Calculated properties

When interstitial H near the interface of SiO2 on Si0.75Ge0.25(001) strained to Si (1.0 Å into the amorphous SiO2 from interface 2, bonded to 1 O at charge +1, bonded to 1 Si at charge -1) is calculated with DFT-r2SCAN (remark: one site in one model; a metastable level in HSE06; its rebonding leaves an atom further out short of a bond; the same calculation in HSE06 missed its lab check), the transition level above valence band of Si0.75Ge0.25 (+1/0) is 0.29 eV and the transition level above valence band of Si0.75Ge0.25 (0/-1) is 0.48 eV.